| formula | system | method | ground-state q_Bader(Zr) [e] | defect-induced change in the Bader charge on zirconium [e] |
|---|---|---|---|---|
| m-zirconium(IV) oxide | nitrogen dopant on an oxygen site neighboring an oxygen-site vacancy, charge -1, on the O site with 4 Zr at 2.15 to 2.27 Å, atom: Zr with 5 O at 2.08 to 2.25 Å and 1 N at 2.14 Å, 2.1 Å from the defect | DFT-r2SCAN | 2.36 | -0.30 |